A Zn atom (bonded to 4 O at 1.95 to 2.03 Å) in amorphous InGaZnO4 with a low mass density of 5.24 g cm⁻³ (defect-free, quenched sample 5) was studied in r2SCAN with semicore states (remark: such values missed their lab check; a learned potential made the glass), where its quadrupole coupling C_Q of ⁶⁷Zn equals -13.9 MHz.